Simulation summary

1. (11$\bar{2}$0) PdCoO$_2$ delafossite surface, film thickness 5.7 Å: DFT (PBE) surface energy σ 1.41 J/m2
2. cubic AlSb (aluminum antimonide) [F$\bar{4}$3m], (110) facet, film thickness 4.4 Å: SCAN surface energy σ 0.57 J/m2
3. monoclinic ordered Sn$_{0.25}$Si$_{0.25}$Ge$_{0.5}$ [Pm], cobalt dopant on a silicon site (site 1 of 3), 1/6 substitution: DFT (PBE) average DOS within approximately ±0.4 eV of the Fermi level 0.253 states/eV per atom
4. monoclinic ordered Na$_{0.5}$Li$_{0.5}$AlO$_2$ [C2/m]: DFT (PBEsol) θ$_D$^el 860.2 K
5. tetragonal Co$_3$Cu$_3$Cd$_2$N$_2$ [P$\bar{4}$m2], manganese dopant on a copper site (site 2 of 2), 16.7% Mn substitution: r2SCAN meta-GGA average DOS within approximately ±0.4 eV of the Fermi level 0.401 states/eV per atom, spin polarisation of the electronic states near the Fermi level -39.37 %, net spin magnetic moment per cell 9.54 μB, maximum spin magnetic moment on a single atom 2.852 μB
6. rhombohedral GaS (gallium(II) sulfide) [R$\bar{3}$m], 2D slab, 3-layer: r2SCAN+D3(BJ) electron affinity (EA) 3.78 eV
7. trigonal ordered Ge$_{0.625}$Si$_{0.375}$ [P3m1], phosphorus dopant on a silicon site (site 3 of 3), 1/12 substitution: SevenNet-0 (machine-learned potential) ΔE$_{sub}$ 0.07 eV
8. monoclinic ordered YInSc$_2$Al$_{1.5}$Ga$_{0.5}$N$_6$ [C2]: DFT (PBEsol) (remark: doubtful: it includes the strain energy of another functional's geometry) ΔE$_f$ -1.21 eV/atom
9. delta-MgB$_2$H$_8$: DFT (PBEsol) volume 8.3 Å^3/atom
10. trigonal GeBiSb$_3$Te$_7$ [P3m1], neutral bismuth self-interstitial, simulation box of 36 atoms: rev-vdW-DF2 maximum displacement of a host atom from its unrelaxed position 0.460 Å
11. rocksalt scandium phosphide: PW91 (remark: doubtful) average DOS within approximately ±0.4 eV of the Fermi level 0.134 states/eV per atom
12. (110) tetragonal RuAl$_2$ surface [I4/mmm], film thickness 13.3 Å: DFT (PBEsol) average nearest-neighbor distance 2.547 Å, distance between the top and bottom atomic planes of the slab 11.12 Å, smallest interatomic separation 2.497 Å
13. (100) tetragonal YRh$_2$Si$_2$ surface [I4/mmm], film thickness 6.0 Å: r2SCAN meta-GGA theoretical energy gap 0.00 eV
14. (11$\bar{2}$0) rhombohedral ordered Ga$_{0.5}$In$_{0.5}$P$_{0.5}$Sb$_{0.5}$ surface [R3m], film thickness 6.4 Å: DFT (PBEsol) surface energy σ 0.63 J/m2
15. VPtSe2Te2 [Cm], sheet, 1 layer: PBE+D3(BJ) average nearest-neighbor distance 2.521 Å, height difference Δz between the highest and lowest atoms 3.416 Å, lattice parameter a 3.637 Å, lattice parameter b 6.096 Å
16. monoclinic ordered Hf$_{0.5}$Zr$_{0.5}$Se$_2$ [C2/m], 2D slab, 1L: PBE+D3(BJ) cleavage energy 0.44 J/m2
17. zircon-type ZrSiO$_4$: DFT-LDA lattice parameter a 6.571 Å, lattice constant c 5.956 Å, density ρ 4.735 g/cm3, average nearest-neighbor distance 1.706 Å, smallest interatomic separation 1.625 Å; vs observed: a = 6.607 Å (zircon, X-ray diffraction), density = 4.7 g/cm³ (zircon, mineral)
18. BiSb$_3$Te$_6$, 2D slab: PBEsol+D3(BJ) (remark: doubtful) electron affinity (EA) 3.48 eV
19. rhombohedral ordered Ga$_{0.5}$Al$_{1.5}$O$_3$ [R3], silicon dopant on a gallium site, 1/4 substitution: DFT (PBE) ΔE$_{sub}$ 1.45 eV
20. Ge5Si2C5 [Pm], neutral Si vacancy (3-fold site), 24-atom cell: SCAN average DOS within approximately ±0.4 eV of the Fermi level 0.152 states/eV per atom
21. Cd3ZnSeTe3 [R3m], neutral Te-on-Zn antisite, 32-atom cell: HSEsol theoretical largest E$_g$ near the Fermi energy 0.505 eV, theoretical occupied-unoccupied gap 0.505 eV
22. monoclinic ordered TiSi$_{0.875}$Ge$_{0.125}$ [P2/m], gallium dopant on a silicon site (site 5 of 5), 1/14 substitution: DFT (PBEsol) lattice parameter a 7.594 Å, lattice parameter b 3.637 Å, lattice constant c 8.311 Å, average nearest-neighbor distance at the 12-coordinate dopant site 2.738 Å, change in cell volume per atom 0.222 %
23. monoclinic ordered Ge$_{0.2}$Si$_{0.8}$ [Cm], neutral vacancy on the germanium sublattice (site 2 of 2), supercell of 30 atoms, under germanium-rich conditions: r2SCAN meta-GGA (remark: doubtful: it includes the strain energy of another functional's geometry) defect formation energy 3.87 eV
24. triclinic Li$_4$C$_2$S$_5$O [P1]: DFT (PBE) harmonic mean of the directional hole effective masses 1.893 m₀